Calculated properties

## trigonal HgZn2Se2Te (No. 156), Fe_Zn defect (next to 4 Se), sublattice concentration 1/8
r²SCAN results
lattice constant a: 4.231 Å
unit-cell parameter c: 10.37 Å
volume change per atom: 0.024 %

## TiAl6 (C2/m)
r²SCAN results
lattice constant a: 9.563 Å
unit-cell parameter b: 2.837 Å
unit-cell parameter c: 8.428 Å

## monoclinic Bi2Si2O7 (No. 12)
HSE results
lattice constant a: 7.069 Å
unit-cell parameter b: 9.346 Å
unit-cell parameter c: 4.715 Å
crystal density: 6.351 g/cm3
mean nearest-neighbour distance: 1.749 Å
angle between the a and c axes of the conventional cell: 100.3 deg

## CuCrO2 (Cmcm), Cd substituting for Cu, 1 in 8
GGA-PBEsol results
lattice constant a: 2.948 Å
unit-cell parameter b: 4.897 Å
unit-cell parameter c: 11.74 Å
doped-site bond distance d_avg, averaged over the 2 nearest neighbours: 2.120 Å
volume change per atom: 1.312 %

## Rb2Cd2OSe2 (C2/m)
r²SCAN results
lattice constant a: 13.21 Å
unit-cell parameter b: 4.299 Å
unit-cell parameter c: 7.856 Å

## rhombohedral CoCuF6 (No. 148)
r²SCAN results
remark: doubtful
lattice constant a: 4.945 Å
unit-cell parameter c: 13.10 Å

## monoclinic Hf2Te3 (No. 11)
r²SCAN results
lattice constant a: 7.306 Å
unit-cell parameter b: 4.021 Å
unit-cell parameter c: 10.02 Å
crystal density: 8.630 g/cm3
mean nearest-neighbour distance: 2.868 Å
angle between the a and c axes of the conventional cell: 104.7 deg

## trigonal SrLaCu2As2 (No. 164), Ta_Sr defect, sublattice concentration 1/4
r²SCAN results
lattice constant a: 4.145 Å
unit-cell parameter c: 8.356 Å
doped-site bond distance d_avg, averaged over the 12 nearest neighbours: 3.086 Å
volume change per atom: -5.370 %